Simulation summary

Q: What does DLPNO-CCSD(T)/CBS//B3LYP-D4 plus ωB97M-V/SMD solvation give for the aqueous oxidation of the Si-Si bond of SiH3-SiH3 (a cluster model of silicon) by H2O2 with H3O⁺ (3 additional explicit water molecules, 1 M preassociated etchant, single-step oxidation) (remark: this method missed its lab check)?
A: The ΔG‡ at 25 °C (maximum rise in G from the reactants or any prior minimum) is 126.4 kJ mol⁻¹ and the log₁₀(k_TST/s⁻¹) per bond (25 °C, [preassociated etchant] = 1 M) is -9.4.

Task: estimate the DFT-r2SCAN result for an O vacancy near the SiO2/Si0.75Ge0.25(001) interface, with Si0.75Ge0.25 strained to Si (0.9 Å into the Si0.75Ge0.25 from interface 1, total charge 0, reaction: Si-Si + H2 → Si-H + H-Si) (remark: one path at one site in one model; the reactants have a lower arrangement; not checked against measurements).
Answer: barrier for the forward reaction 1.42 eV and EFS − EIS -0.62 eV

Task: estimate the DFT-HSE06 result for substitutional Sn on the Al site in alpha-Al2O3 (charge 0, spin 1/2, about C3 symmetry, nucleus: Sn with 6 O at 2.07 to 2.21 Å, part of the defect and with the most spin) (remark: this charge is never the stable one; the isotropic part lacks core polarization).
Answer: isotropic ¹¹⁹Sn hyperfine coupling constant A_iso -24621 MHz and anisotropic ¹¹⁹Sn hyperfine coupling constant b (A∥ = a + 2b) -65.7 MHz

Q: What does optB88-vdW//rev-vdW-DF2 give for AlI on the (321) surface of molybdenum (remark: the same calculation in rev-vdW-DF2 missed its lab check on binding energies)?
A: The harmonic-oscillator adsorption free energy at 10 Pa, 200 °C is -2.70 eV, the harmonic-oscillator adsorption free energy at 10 Pa, 300 °C is -2.45 eV and the harmonic-oscillator adsorption free energy at 10 Pa, 400 °C is -2.20 eV.

Task: estimate the DFT-PBEsol result for the band of the Si-H stretch of SiH2 bonded to two O (2 modes per cell) at the reacting site after the step O-H* + O-SiH3* → (O)2SiH2* + H2 (earlier: SiH3(NiPr2) binds at O-H and loses NiPr2 as HNiPr2) on amorphous SiO2 surface carrying 4.1 × 10¹⁴ OH/cm² (cell area 1.5 nm²) (remark: not checked against measurements; one small patch, and a learned potential made the glass; the product may have lower forms).
Answer: infrared intensity per cell for polarization perpendicular to the surface 56 km/mol

Q: What does ωB97X-D3(BJ) give for gaseous TeH(SiH3)⁻ (doublet, anion of: hydrido(silyl)tellurium)?
A: The r(Te-H) (center to ligand) is 1.653 Å, the Te–Si distance is 2.934 Å and the θ(H–Te–Si) is 90 deg.

Task: estimate the scalar-relativistic PBE0 result for an isolated pair of neutral Be and Rh atoms (lowest electronic state found, relative to the separate atoms) (remark: not checked against measurements).
Answer: energy relative to the separated atoms at R = 1.5 Å -0.339 eV and energy relative to the separated atoms at R = 1.6 Å -1.433 eV

Task: estimate the r²SCAN on r²SCAN+rVV10 geometries result for a Cl atom (bonded to Ge of the surface; one of 2 alike) of reacted Cl2 (split into 2 × Cl (on Ge)) on Ge(100)-p(2×2) (clean, buckled dimers) (areal coverage of 0.78 per square nanometer) (remark: other products may be lower).
Answer: ground-state q_Bader(Cl) -0.55 e, Cl Bader charge (core-hole state, incl. hole charge) 0.08 e, ΔN_Bader of the adsorbate (core-hole state minus ground state, overestimates charge transfer) 0.34 and CLS_max − CLS_min for Cl 2p3/2 over like atoms (initial state) 0.12 eV

Task: estimate the LDA on r²SCAN+rVV10 geometries result for a polar o-phase (Pca21) HfO2 (101) film with 10 layers of metal ions and vacuum on both sides (polar axis ∥ c, adsorbate-free) (remark: not checked against measurements; it may have no barrier to the lower form; only metastable).
Answer: vacuum level on the side the polarization points toward minus that on the opposite side -3.23 eV

Q: What does DFT-r2SCAN give for substitutional Cu on the Si site in hexagonal Ti5Si3 (space group P6_3/mcm) (chemical potentials bounded by the elemental phases or spontaneous vacancy formation, competing compounds not considered) (remark: not checked against measurements)?
A: The Cu impurity formation energy in the Ti-rich limit, referenced to bulk Cu is 0.04 eV and the Cu impurity formation energy in the Si-rich limit, referenced to bulk Cu is 2.21 eV.

Task: estimate the RPBE on r²SCAN geometries result for Ru diffusion via vacancies in cubic ZrN (space group Fm-3m) (N-substitutional, in a pair with V_N, rich limits at Δμi = 0 or zero vacancy formation energy, whichever is reached first, without other compounds) (remark: the same calculation in r2SCAN missed its lab check; diffusion in real samples may be far faster).
Answer: activation energy for diffusion including vacancy formation in the zirconium-rich limit 2.81 eV and activation energy for diffusion including vacancy formation in the nitrogen-rich limit 4.78 eV

Task: estimate the DFT-PBEsol result for niccolite (NiAs) (r2SCAN-relaxed structure) (remark: the lattice has imaginary phonons at 295 K in one or more functionals).
Answer: ρ₀λ product along a (constant mean free path approximation) 8.31 ×10⁻¹⁶ Ω m², ρλ along the c axis at constant λ 7.72 ×10⁻¹⁶ Ω m² and resistivity × mean free path (constant MFP, based on direction-averaged conductivity) 8.11 ×10⁻¹⁶ Ω m²

Q: What does LAK give for orthorhombic HfP2 (space group Pnma) (geometry optimized at the r²SCAN level, axis convention b < a < c)?
A: The Fermi velocity averaged over the Fermi surface is 5.05 ×10⁵ m/s.

Q: What does r²SCAN+rVV10 give for the band of the rock of SiH3 bonded to Si (2 modes per cell) at the reacting site after the step SiH4(g) → SiH3* + H* (at two neighbouring top atoms (bare Si and bare Si)) on Si(111) surface with all other sites capped by H (cell area 1.2 nm²) (remark: not checked against measurements; this method's intensities are noisy on Si and Ge, and weak ones by twofold or more; the product may have lower forms)?
A: The infrared intensity per cell for polarization perpendicular to the surface is 0.1 km/mol.

Q: What does optB88-vdW//rev-vdW-DF2 give for Ti(NH)F2* → Ti(NH)F* + F* on N/Ti-terminated TiN(100) (remark: the same calculation in rev-vdW-DF2 missed its lab check)?
A: The barrier height from the adsorbed reactant to the transition state is 1.75 eV.

Task: estimate the optB88-vdW//rev-vdW-DF2 result for the reaction Ru(tmm)(CO)3* + O* → Ru(CO)3* + CH2C(CH2)CH2O* on Ru(10-15) (tmm: trimethylenemethane) (remark: this method puts whole depositions too far uphill).
Answer: reaction energy at infinite separation of the adsorbed species 0.33 eV